Q: What does B3LYP-D4/C-PCM with no outer waters give for the aqueous species Ga(C4H5O6)(H2O)5²⁺ (octahedral, singlet, ligand bound by 1 carboxyl O, protonated at alcohol O ×2 and carboxyl O; ligand, in any protonation state: L-tartrate)?
A: The highest harmonic wavenumber is 3792 cm-1.

Q: What does PBE0-D3(BJ)/SMD//B3LYP-D4 give for the aqueous cleavage of the Si-P bond of SiH2(OH)-PH2 (a cluster model of phosphorus-doped silicon) by F⁻ (1 M etchant, 3 more waters treated explicitly, associative channel) (remark: this method missed its lab check)?
A: The Gibbs energy of the reactant complex relative to the separated reactants (25 °C) is 17.4 kJ/mol, the Gibbs energy of the first transition state relative to the separated reactants (Si-F forms, 25 °C) is 44.7 kJ/mol, the Gibbs energy of the first intermediate relative to the separated reactants (adduct, 25 °C) is 33.8 kJ/mol, the Gibbs energy of the second transition state relative to the separated reactants (Si-P breaks, 25 °C) is 43.6 kJ/mol, the Gibbs energy of the second intermediate relative to the separated reactants (with the bond broken and a new group on the center, 25 °C) is 30.9 kJ/mol and the Gibbs energy of the third transition state relative to the separated reactants (H transfer, 25 °C) is 29.5 kJ/mol.

Task: estimate the HSE06 + transition-state theory with r2SCAN prefactors result for oxygen vacancy in amorphous mixed Ga–Zn oxide, metal ratio Ga:Zn = 1:5 (realization no. 6 of the 150-atom cell) (remark: a learned potential made the glass; not checked against measurements; corrected for the glass's own relaxation).
Answer: log10 of the defect's diffusivity in cm²/s (charge +2, at 100 °C) -18.7, log10 of the defect's diffusivity in cm²/s (charge +2, at 200 °C) -15.1, log10 of the defect's diffusivity in cm²/s (charge +2, at 300 °C) -12.7 and log10 of the defect's diffusivity in cm²/s (charge +2, at 400 °C) -11.1

Task: estimate the rev-vdW-DF2 result for CH3CH adsorbed on Si-terminated C49-TiSi2(021) (axes a < c < b).
Answer: shortest bond from adsorbate C to surface Si 1.85 Å, shortest bond from adsorbate C to surface Ti 2.24 Å, C-H bond length within the adsorbate 1.10 Å and C-C bond length within the adsorbate 1.52 Å

Q: What does B2GP-PLYP-D3(BJ)//ωB97X-D3(BJ) give for the gas-phase dissociative electron attachment e⁻ + GaCl2(NMe3) → GaCl2⁻ + NMe3 (remark: not checked against measurements)?
A: The thermochemical threshold energy at 0 K is -1.74 eV.

Task: estimate the DD-PBE0 on HSE06 geometries result for La_Zr in baddeleyite (ZrO2) (+1 charge state, S = 1, near-C1 symmetry) (remark: a lower, rearranged state exists).
Answer: net spin on all the La atoms 0.04 electrons, net spin on all the O atoms 2.03 electrons and net spin on all the Zr atoms -0.07 electrons

Task: estimate the PBEsol on r2SCAN+rVV10 geometries result for the Ruddlesden-Popper form of Sr3Ti2O7 ((001) film, +1% epitaxial strain, I4/mmm phase, ideal RP cell axes, a ≤ b) (remark: not checked against measurements).
Answer: mean Born effective charge of O along a -3.03 e, mean Born effective charge of O along b -3.03 e and mean Born effective charge of O along c -2.85 e

Task: estimate the optB88-vdW//rev-vdW-DF2 result for the CH3N(CH)CHCH(O)N(CH3)CH3/Co(0001) adsorption system (remark: the same calculation in rev-vdW-DF2 missed its lab check).
Answer: formation energy (against CH4(g), NH3(g), H2O(g) and H2(g)) 5.89 eV